Computed values

Crystal & Symmetry & Functional & Result \\
\hline
orthorhombic Fe$_{2}$WO$_{6}$ & Pbcn, no. 60 & r2SCAN+U & minimum optical vibrational frequency 52 cm⁻¹ \\
monoclinic Li$_{5}$Fe$_{5}$Cr$_{2}$O$_{12}$ & C2, no. 5 & r2SCAN+U & minimum optical vibrational frequency -223 cm⁻¹ \\
Ca3FeSi2O8 & Pmc21 & r2SCAN+U & minimum optical vibrational frequency 47 cm⁻¹ \\
monoclinic BaV$_{4}$O$_{9}$ & P2/c, no. 13 & r2SCAN+U & minimum optical vibrational frequency 63 cm⁻¹ \\
columbite-(Mn) (manganese niobate) & - & r2SCAN+U & minimum optical vibrational frequency 67 cm⁻¹ \\
orthorhombic Y$_{2}$Pt$_{3}$Ge$_{5}$ & Ibam, no. 72 & DFT (r2SCAN) & minimum optical vibrational frequency 19 cm⁻¹; maximum zone-center phonon frequency without the nonanalytic correction 272 cm⁻¹; vibrational frequency of yttrium moving in phase with its own copies 115.8 cm⁻¹ \\
rhombohedral Ca$_{3}$Ti$_{5}$O$_{12}$ & R$\bar{3}$c, no. 167 & r2SCAN+U & minimum optical vibrational frequency 110 cm⁻¹ \\
orthorhombic ordered W$_{0.5}$Mo$_{0.5}$O$_{2}$ & Cmmm, no. 65 & r2SCAN+U & minimum optical vibrational frequency 84 cm⁻¹ \\
orthorhombic AgMnVO$_{4}$ & Pnma, no. 62 & r2SCAN+U & minimum optical vibrational frequency 47 cm⁻¹ \\
tetragonal strontium nickel tungstate & - & r2SCAN+U & minimum optical vibrational frequency 26 cm⁻¹ \\
monoclinic GeSiSe$_{3}$ & P2$_{1}$/c, no. 14 & r2SCAN+D4 & minimum optical vibrational frequency 30 cm⁻¹; highest optical phonon frequency for q → 0 including the nonanalytic term 495 cm⁻¹; summed width of the hyperbolic frequency windows 140.1 cm⁻¹; lowest polar phonon frequency 42 cm⁻¹ \\
orthorhombic Sc$_{2}$Hf$_{3}$Ge$_{4}$ & Pnma, no. 62 & DFT (r2SCAN) & minimum optical vibrational frequency 38 cm⁻¹; maximum zone-center phonon frequency without the nonanalytic correction 246 cm⁻¹; vibrational frequency of scandium moving in phase with its own copies 188.3 cm⁻¹ \\
orthorhombic YMoO$_{3}$ & Pnma, no. 62 & r2SCAN+U & minimum optical vibrational frequency 65 cm⁻¹ \\
triclinic Li$_{3}$V$_{5}$O$_{10}$ & P$\bar{1}$, no. 2 & r2SCAN+U & minimum optical vibrational frequency -72 cm⁻¹ \\
cubic magnesium chromite (MgCr$_{2}$O$_{4}$) & Fd$\bar{3}$m, no. 227 & r2SCAN+U & minimum optical vibrational frequency 209 cm⁻¹ \\
DyAlO3 & Pnma & r2SCAN+rVV10 & minimum optical vibrational frequency 102 cm⁻¹; highest optical phonon frequency for q → 0 including the nonanalytic term 766 cm⁻¹; summed width of the hyperbolic frequency windows 154 cm⁻¹; lowest polar phonon frequency 131 cm⁻¹ \\
brannerite-type copper metavanadate & C2/m, no. 12 & r2SCAN+U & minimum optical vibrational frequency 123 cm⁻¹ \\
orthorhombic SrV$_{2}$O$_{5}$ & Pmmn, no. 59 & r2SCAN+U & minimum optical vibrational frequency 82 cm⁻¹ \\
trigonal Rb$_{3}$DyNb$_{2}$O$_{8}$ & P$\bar{3}$m1, no. 164 & DFT (r2SCAN) & minimum optical vibrational frequency 21 cm⁻¹; spectral width with ε′ < 0 between 770 and 1250 cm⁻¹ 42.8 cm⁻¹ \\
rhombohedral promethium(III) sulfide (Pm$_{2}$S$_{3}$) & R$\bar{3}$c, no. 167 & DFT (r2SCAN) & minimum optical vibrational frequency 70 cm⁻¹; spectral width with ε′ < 0 between 770 and 1250 cm⁻¹ 0 cm⁻¹ \\
orthorhombic MgFeGaO$_{4}$ & Imma, no. 74 & DFT (r2SCAN) & minimum optical vibrational frequency 119 cm⁻¹ \\
orthorhombic strontium magnesium fluoride (SrMgF$_{4}$) & Cmc2$_{1}$, no. 36 & r2SCAN+rVV10 & minimum optical vibrational frequency 62 cm⁻¹; highest optical phonon frequency for q → 0 including the nonanalytic term 590 cm⁻¹; summed width of the hyperbolic frequency windows 338 cm⁻¹; lowest polar phonon frequency 62 cm⁻¹ \\
monoclinic Ba$_{2}$Mo$_{3}$O$_{10}$ & C2/m, no. 12 & r2SCAN+U & minimum optical vibrational frequency 42 cm⁻¹ \\
Ba2BiInSe5 & Cmc21 & r2SCAN+rVV10 & minimum optical vibrational frequency 31 cm⁻¹; highest optical phonon frequency for q → 0 including the nonanalytic term 238 cm⁻¹ \\